Computed values

Q: What does harmonic transition-state theory on RPBE//rev-vdW-DF2 give for the reaction Co(iPr-dad)2* → Co(CH3CH(CH3)NCHCNCH(CH3)CH3)(iPr-dad)* + H* on Si-terminated CoSi2(111) precovered with 0.7 iPr-dad per nm² (1.49 nm² cell, iPr-dad: 1,4-diisopropyl-1,4-diazabutadiene) (remark: any barrier to entering the layer is left out; may be too fast, as any rise to the separated fragments isn't counted)?
A: The decadic logarithm of the reactive sticking coefficient at 300 °C in the absence of blocking by the layer is -29.6.

Task: estimate the r2SCAN+rVV10 result for the band of the rock of NH2 bonded to Si (the higher in wavenumber of 2 such; 4 modes per cell) at the reacting site after the step N-MoF5* + N2H4 → N-MoF4(NHNH2)* + HF (earlier: MoF6 binds at N-H and loses F as HF; one surface proton had also moved) on β-Si3N4(0001) with 6.0 NH2 and 6.0 NH per nm² (1.5 nm² cell) (remark: such values missed their lab check in r2SCAN+rVV10; the product may have lower forms).
Answer: harmonic wavenumber of the lowest mode in the band 889 cm^-1, harmonic wavenumber of the highest mode in the band 926 cm^-1, harmonic infrared absorption frequency for surface-normal polarisation 913 cm^-1 and harmonic vibrational wavenumber for polarisation in the surface plane 904 cm^-1

Task: estimate the PBE0-D3(BJ)/SMD//B3LYP-D4 result for B–N bond breaking in the BN model cluster B(NH$_{2}$)(OH)–NHB(NH$_{2}$)$_{2}$ by HF in water (3 further explicit waters, etchant at 1 mol/L, associative path) (remark: this method missed its lab check; probably overstates the barrier, as another protonated group would leave first).
Answer: ΔG‡(25 °C, largest rise from reactants or any earlier minimum) 39.4 kJ/mol and base-10 logarithm of the per-bond Eyring rate in s⁻¹ at 25 °C and an etchant concentration of 1 mol L⁻¹ 5.9

Q: What does HSE06 hybrid DFT give for Rh$_\text{Ga}$ in hexagonal GaN (charge 0, spin 1, about C3v symmetry)?
A: The net unpaired spin on all gallium atoms combined is 0.08 electrons, the net unpaired spin on all nitrogen atoms combined is 0.63 electrons and the net unpaired spin on all rhodium atoms combined is 1.29 electrons.